Ba2HfRuO6 (P4/mmm) by DFT (PBEsol) (remark: not the ground state; doubtful) -> ΔH_f -2.70 eV/atom